Computed values

compound  space group  theory  average Bader volume of Ca [Å³]  average Bader volume of Mg [Å³]  average Bader volume of Ga [Å³]
Ca-Mg-Ga compound CaMg2Ga2  I4/mmm  r2SCAN meta-GGA  15.8  8.4  40.0